First-principles data

compound & system & functional & remark & valence band maximum below the vacuum level [eV] \\
\hline
tin(IV) oxide & atomically thin sheet, ΔL/L0 = +2% along the in-plane direction orthogonal to a shortest lattice vector, other dimensions clamped & PBE & - & 8.25 \\
Mo2SSe3 & atomically thin sheet, +1.6% uniaxial strain along the shortest lattice vector & r2SCAN & doubtful & 5.50 \\
ScSbSeTe2 & atomically thin sheet, under an in-plane biaxial strain of +1% & HSE06 & doubtful & 5.62 \\
tungsten(IV) sulfide & atomically thin sheet, +3% uniaxial strain along the shortest lattice vector & PBE0@PBE & - & 6.29 \\
CdTeMoO6 & atomically thin sheet & r2SCAN & - & 8.33 \\
MoSeTe & atomically thin sheet & HSE06 & doubtful & 5.13 \\
HfSn3S7Se & sheet, on the lattice of TiSn3S7Se & AM05 & - & 6.34 \\
BiInPF & atomically thin sheet & PBEsol & doubtful & 5.29 \\
GeSe & sheet & HSE06 & doubtful & 6.60 \\
W2S3Se & sheet & PBEsol & doubtful & 5.35 \\
cadmium diiodide & atomically thin sheet, under an in-plane biaxial strain of +1.5% & PBEsol & - & 6.39 \\
ZnCdF4 & atomically thin sheet & HSE06@PBE & - & 10.71 \\